Simulation summary

Calculations on tetragonal SnZrSr<sub>2</sub>O<sub>6</sub> (P4/mmm, No. 123) (at 9 GPa) with GW (G0W0 from PBE) yield a calculated energy gap of 4.68 eV.